1. rubidium silver fluoride (RbAgF₃) in Pm3̄m, neutral Rb vacancy (VRb), 35-atom cell, chemical potentials of the pure elements: PET-MAD-S 1.6 (machine-learned potential) E_f 5.11 eV
2. γ-trigermanium tetranitride in Fd3̄m, neutral Ge vacancy (VGe) (4-fold site), 28-atom supercell, N-rich conditions: DFT (PBEsol) E_f 7.97 eV
3. Ga₃AsSb₂ in P3m1, neutral Sb-on-As antisite defect (SbAs), 24-atom cell, chemical potentials of the pure elements: MACE-MPA-0 (machine-learned potential) E_f 0.26 eV
4. tetragonal perovskite barium metatitanate, neutral interstitial Ti (Tiᵢ), referenced to the elemental phases, 40 atoms per supercell, biaxial ε∥ = -1% in (001): PET-OMat-S (machine-learned potential) E_f 3.67 eV
5. zinc-blende AlP in F-43m, neutral Al vacancy, 54-atom cell, Al-rich: SevenNet-0 (machine-learned potential) E_f 3.09 eV
6. Ga₆P₂As₃Sb in P3m1, neutral P-on-Ga antisite defect (PGa) (site 5 of 6), 36-atom cell, chemical potentials of the pure elements: DFT (PBEsol) E_f 2.23 eV
7. Al₃P₂As in P3m1, neutral Al-on-P antisite defect (AlP) (site 2 of 2), -1.2% equibiaxial strain in (0001) ∥ cubic {111}, supercell size: 24 atoms, pure elemental reservoirs: DFT (PBEsol) (remark: doubtful) E_f 3.89 eV
8. HfSTe in P3m1, neutral Te vacancy (VTe) (site 4 of 4), 36-atom cell, chemical potentials of the pure elements: MACE-MPA-0 (machine-learned potential) (remark: doubtful: it includes the strain energy of another functional's geometry) E_f 1.85 eV